DFT results

HSE06 with spin–orbit coupling run on substitutional B on Si site 7 (4 Ti, 2 Ge and 2 Si neighbors) in the amorphous Ti0.33(Si,Ge)0.67 contact layer on Si0.5Ge0.5 (sample 4) finished: segregation energy from the bulk = -0.68 eV, shift of the electron barrier = 0.001 eV